DFT results

In experiments on HfTe5 (Cmcm), the density is 6.858 g/cm³ (X-ray lattice constants). With vdW-DF3-opt2, we obtain for hafnium pentatelluride (space group Cmcm) a density of 6.84 g/cm^3, an E_compound − E_competing phases of -1 meV/atom and an electronic DOS g(E_F) of 0.08 per eV per atom.

When Na3ScF6 (P21/c) is measured, the density is 2.87 g/cm³ (β, X-ray density, X-ray diffraction). With r²SCAN, we obtain for sodium hexafluoroscandate (space group P2_1/c) a density of 2.96 g/cm^3, an E_compound − E_competing phases of -19 meV/atom and a cohesive energy of 4.77 eV/atom.

With r²SCAN, we obtain for AuAsO4 (space group C2/c) a density of 6.04 g/cm^3, an E_compound − E_competing phases of -42 meV/atom and a cohesive energy of 3.70 eV/atom.

With r2SCAN+rVV10, we obtain for Cs2MgH4 (space group Pnma) a density of 3.10 g/cm^3, an E_compound − E_competing phases of 13 meV/atom and a cohesive energy of 2.17 eV/atom.

Calculations on Y4IrTe (space group Pnma) with r²SCAN yield a density of 7.01 g/cm^3, an E_compound − E_competing phases of 21 meV/atom, a cohesive energy of 5.23 eV/atom and an electronic DOS g(E_F) of 0.68 per eV per atom.

With r²SCAN, we obtain for Ba3ZnAl4 (space group P6_3mc) a density of 4.16 g/cm^3, an E_compound − E_competing phases of 2 meV/atom, a cohesive energy of 3.04 eV/atom and an electronic DOS g(E_F) of 0.50 per eV per atom.

Experiment gives CaB2O4 (calciborite, Pccn) a density of 2.89 g/cm³ (calculated from X-ray cell). Calculations on calcium metaborate (space group P2_1/c) with r2SCAN+U yield a density of 3.33 g/cm^3 and an E_compound − E_competing phases of 28 meV/atom.

Calculations on K3HgO (space group P2_1/m) with r²SCAN yield a density of 3.81 g/cm^3, an E_compound − E_competing phases of 37 meV/atom, a cohesive energy of 1.94 eV/atom and an electronic DOS g(E_F) of 0.16 per eV per atom.

Calculations on NaDyO2 (space group I4_1/amd) with r²SCAN yield a density of 6.69 g/cm^3 and an E_compound − E_competing phases of -120 meV/atom.

With r²SCAN, we obtain for Y3Te2S2 (space group C2/m) a density of 4.95 g/cm^3, an E_compound − E_competing phases of 36 meV/atom, a cohesive energy of 5.27 eV/atom and an electronic DOS g(E_F) of 0.26 per eV per atom.

With r²SCAN, we obtain for Ca3Au (space group Pnma) a density of 4.00 g/cm^3, an E_compound − E_competing phases of 1 meV/atom, a cohesive energy of 2.92 eV/atom and an electronic DOS g(E_F) of 0.87 per eV per atom.

With r²SCAN, we obtain for Ge3SiO8 (space group P3_221) a density of 3.88 g/cm^3, an E_compound − E_competing phases of 51 meV/atom and a cohesive energy of 5.32 eV/atom.

Calculations on HgZn2Te3 (space group Cc) with r2SCAN+rVV10 yield a density of 6.57 g/cm^3, an E_compound − E_competing phases of 4 meV/atom and a cohesive energy of 2.34 eV/atom.

With r²SCAN, we obtain for Sc4TiN5 (space group R-3m) a density of 4.53 g/cm^3, an E_compound − E_competing phases of 5 meV/atom, a cohesive energy of 6.61 eV/atom and an electronic DOS g(E_F) of 0.15 per eV per atom.

Calculations on CsLiZnTe2 (space group I-4m2) with r2SCAN+rVV10 yield a density of 4.98 g/cm^3, an E_compound − E_competing phases of -39 meV/atom and a cohesive energy of 2.87 eV/atom.

Calculations on Zr8C3N4 (space group R-3m) with r²SCAN yield a density of 6.82 g/cm^3, an E_compound − E_competing phases of 22 meV/atom, a cohesive energy of 7.33 eV/atom and an electronic DOS g(E_F) of 0.19 per eV per atom.